First-principles data

[harmonic transition-state theory on rev-vdW-DF2] SiN(C(CH3)(NCH3))(CH3)* → Me-amd* + Si* on Ru(10-15), Me-amd: N,N'-dimethylacetamidinate (remark: this method missed its lab check on barriers): log₁₀ of the forward rate constant k_f (s⁻¹) at 200 °C = 8.2, log₁₀ of the forward rate constant k_f (s⁻¹) at 300 °C = 9.0, log₁₀ of the forward rate constant k_f (s⁻¹) at 400 °C = 9.5, log10 of the backward rate constant in site⁻¹ s⁻¹ at 300 °C and unit coverages = 4.4
[harmonic transition-state theory on rev-vdW-DF2] the reaction MoH2Cp2* + O* → MoH2(Cp)* + cyclo[CH(O)CHCHCHCH]* on Mo(110) (remark: this method missed its lab check on barriers; a lower minimum lies just before the saddle): log10 k_fwd (s⁻¹ per site, unit coverages) at 200 °C = 4.0, log10 k_fwd (s⁻¹ per site, unit coverages) at 300 °C = 5.7, log10 k_fwd (s⁻¹ per site, unit coverages) at 400 °C = 6.9
[harmonic transition-state theory on r2SCAN+rVV10//rev-vdW-DF2] reaction RhCp(CO)2* + O* → RhCp(CO)* + CO2* on Rh(211) (remark: the same calculation in rev-vdW-DF2 missed its lab check on barriers; a bond is so stretched that an adsorbate may be little more than its pieces; the saddle is only one stage's, and another may be higher; the barrier may be far too high, as the path may not begin at the reactant's lowest pose; DFT didn't follow the whole path; the slab's lower magnetic state isn't used): log10 k_fwd (s⁻¹ per site, unit coverages) at 200 °C = -3.9, log10 k_fwd (s⁻¹ per site, unit coverages) at 300 °C = -1.0, log10 k_fwd (s⁻¹ per site, unit coverages) at 400 °C = 1.0